DFT results

Q: What does PBE+D3(BJ) give for InAlSe2Te (space group Cm)?
A: The mean density of states in a window of roughly ±0.2 eV centred on E_F is 0.137 states/eV per atom.